First-principles data

With PBEsol, we obtain for VB (vanadium monoboride) [#63] (in the TaB lattice) an average nearest-neighbor distance of 2.124 Å and a ⟨d⟩ from the V site to its 7 NNs of 2.412 Å.
With PBEsol, we obtain for L12 Ag3In (-1.5% biaxial strain parallel to (001)) an average nearest-neighbor distance of 2.883 Å and a shortest center-to-vertex distance in the In coordination polyhedron of 2.883 Å.
Calculations on B1 barium telluride (uniaxial ε_[001] = +1.5%, ε_⊥ = 0) with PBEsol yield an average nearest-neighbor distance of 3.472 Å, a shortest center-to-vertex distance in the Ba coordination polyhedron of 3.472 Å and a distance from Ba to its farthest first-shell neighbor of 3.524 Å.
Calculations on bcc sodium (under +3.38% shear between [110] and [001]) with PBEsol (remark: doubtful) yield an average nearest-neighbor distance of 3.556 Å, a shortest center-to-vertex distance in the Na coordination polyhedron of 3.556 Å and a distance from Na to its farthest first-shell neighbor of 3.671 Å.
Calculations on B2NAs [#115] (+2% biaxial (001) strain at constant perpendicular cell length) with r2SCAN yield an average nearest-neighbor distance of 1.811 Å, a shortest center-to-vertex distance in the As coordination polyhedron of 1.993 Å and a distance from As to its farthest first-shell neighbor of 1.993 Å.
Calculations on RuMo [R-3m] (on the lattice of RuNi) with PBEsol yield an average nearest-neighbor distance of 2.557 Å and a ⟨d⟩ from the Mo site to its 12 NNs of 2.572 Å.
Calculations on AgRhO2 [#166] (in the NaRhO2 lattice) with PBEsol yield an average nearest-neighbor distance of 2.126 Å and a ⟨d⟩ from the Ag site to its 6 NNs of 2.410 Å.
With PBEsol, we obtain for NiAg2Al [#216] (in the NiCu2Al lattice) an average nearest-neighbor distance of 2.468 Å and a ⟨d⟩ from the Ag site to its 8 NNs of 2.468 Å.
With PBEsol, we obtain for NaHg2 [#227] (in the NaAg2 lattice) an average nearest-neighbor distance of 2.934 Å and a ⟨d⟩ from the Hg site to its 6 NNs of 2.774 Å.
With PBEsol, we obtain for B3N2P [#119] (in the B3N2As lattice) an average nearest-neighbor distance of 1.706 Å and a ⟨d⟩ from the P site to its 4 NNs of 1.899 Å.
Calculations on RbO3Br [#160] (-0.5% biaxial strain parallel to (0001)) with r2SCAN (remark: doubtful) yield an average nearest-neighbor distance of 1.948 Å.
Calculations on BeZn2S3 [#156] (+3% biaxial (10-10) strain at constant perpendicular cell length) with PBEsol yield an average nearest-neighbor distance of 2.239 Å, a shortest center-to-vertex distance in the Zn coordination polyhedron of 2.319 Å and a distance from Zn to its farthest first-shell neighbor of 2.372 Å.
Calculations on Au2CuIn [P3m1] (on the lattice of Au2AgIn) with PBEsol yield an average nearest-neighbor distance of 2.792 Å and a ⟨d⟩ from the Cu site to its 12 NNs of 2.896 Å.
With PBEsol, we obtain for face-centered cubic iridium (under +1.8% shear between [001] and [110]) an average nearest-neighbor distance of 2.691 Å, a shortest center-to-vertex distance in the Ir coordination polyhedron of 2.691 Å and a distance from Ir to its farthest first-shell neighbor of 2.726 Å.
Calculations on A15 Nb3Ga [Pm-3n] (on the lattice of Nb3Sb) with r2SCAN yield an average nearest-neighbor distance of 2.718 Å and a ⟨d⟩ from the Ga site to its 12 NNs of 2.952 Å.
Calculations on Al2InN3 [#164] (in the Sc2InN3 lattice) with PBEsol yield an average nearest-neighbor distance of 2.230 Å and a ⟨d⟩ from the Al site to its 6 NNs of 2.208 Å.
With PBEsol, we obtain for Rb2PtC2 [P-3m1] (on the lattice of Cs2PtC2) an average nearest-neighbor distance of 2.217 Å and a ⟨d⟩ from the Rb site to its 9 NNs of 3.508 Å.
With PBEsol, we obtain for Ni3Si (trinickel silicide) [#221] (uniaxial ε_[111] = +1.6%, ε_⊥ = 0) an average nearest-neighbor distance of 2.447 Å, a shortest center-to-vertex distance in the Ni coordination polyhedron of 2.447 Å and a distance from Ni to its farthest first-shell neighbor of 2.474 Å.
With PBEsol, we obtain for wurtzite zinc oxide (+3.6% biaxial (0001) strain at constant perpendicular cell length) an average nearest-neighbor distance of 2.017 Å, a shortest center-to-vertex distance in the Zn coordination polyhedron of 2.017 Å and a distance from Zn to its farthest first-shell neighbor of 2.021 Å.
With PBEsol, we obtain for hexagonal close-packed zirconium (uniaxial ε_[11-20] = +2.4%, ε_⊥ = 0) an average nearest-neighbor distance of 3.157 Å, a shortest center-to-vertex distance in the Zr coordination polyhedron of 3.157 Å and a distance from Zr to its farthest first-shell neighbor of 3.258 Å.
With r2SCAN, we obtain for NaNO2 (sodium nitrite) [#44] (+1% biaxial (010) strain at constant perpendicular cell length) an average nearest-neighbor distance of 1.560 Å and a shortest center-to-vertex distance in the Na coordination polyhedron of 2.440 Å.
Calculations on AlWCO [#156] (in the AlWCN lattice) with r2SCAN yield an average nearest-neighbor distance of 1.926 Å and a ⟨d⟩ from the O site to its 4 NNs of 1.940 Å.
With PBE+D3(BJ), we obtain for HfSeTe [#160] (in the MoSeTe lattice) an average nearest-neighbor distance of 2.688 Å and a ⟨d⟩ from the Hf site to its 6 NNs of 2.737 Å.
Calculations on anti-NiAs-type niobium nitride (+2% biaxial (0001) strain at constant perpendicular cell length) with PBEsol yield an average nearest-neighbor distance of 2.221 Å, a shortest center-to-vertex distance in the N coordination polyhedron of 2.221 Å and a distance from N to its farthest first-shell neighbor of 2.221 Å.
With PBEsol, we obtain for ordered Ga0.5In0.5N [#166] (in the ScInN2 lattice) an average nearest-neighbor distance of 2.250 Å and a ⟨d⟩ from the Ga site to its 6 NNs of 2.217 Å.
Calculations on NaPF6 (sodium hexafluorophosphate) [#225] (+4.5% biaxial (001) strain at constant perpendicular cell length) with r2SCAN yield an average nearest-neighbor distance of 1.697 Å, a shortest center-to-vertex distance in the F coordination polyhedron of 1.619 Å and a distance from F to its farthest first-shell neighbor of 1.621 Å.
Calculations on W2PdB2 [#71] (in the W2CoB2 lattice) with PBEsol yield an average nearest-neighbor distance of 2.014 Å and a ⟨d⟩ from the Pd site to its 4 NNs of 2.119 Å.
With PBEsol, we obtain for B2 TiRu [#221] (+3% biaxial (110) strain at constant perpendicular cell length) an average nearest-neighbor distance of 2.665 Å, a shortest center-to-vertex distance in the Ru coordination polyhedron of 2.665 Å and a distance from Ru to its farthest first-shell neighbor of 2.717 Å.
With PBEsol, we obtain for cubic potassium antimonide (remark: doubtful) an average nearest-neighbor distance of 3.610 Å, a cell parameter a of 8.338 Å and a ⟨d⟩ from the K site to its 8 NNs of 3.610 Å. Measurements on it find a = 8.493 Å (cubic, BiF3 type).
Calculations on LuCu2Si2 [#139] (in the CaCu2Si2 lattice) with PBEsol yield an average nearest-neighbor distance of 2.498 Å and a ⟨d⟩ from the Lu site to its 16 NNs of 3.114 Å.
Calculations on InGa2N3 [#156] (in the InAl2N3 lattice) with PBEsol yield an average nearest-neighbor distance of 1.937 Å and a ⟨d⟩ from the Ga site to its 4 NNs of 1.945 Å.
Calculations on VNb [#221] (in the VMn lattice) with PBEsol yield an average nearest-neighbor distance of 2.457 Å and a ⟨d⟩ from the Nb site to its 8 NNs of 2.457 Å.